Calculations on orthorhombic GaCuSSe in Aem2 with PBE yield an atomic volume of 21.2 Å3/atom.

With PBE, we obtain for cubic AlTiY2O6 in Fm-3m an atomic volume of 11.0 Å3/atom.